Computed values

According to ωB97X-D3(BJ), gaseous InBr3(C2H4)⁻ (doublet, in loosely held pieces, anion of: tribromo(ethylene)indium) has an In-Br distance (min.) of 2.571 Å and an In-C distance (min.) of 4.059 Å.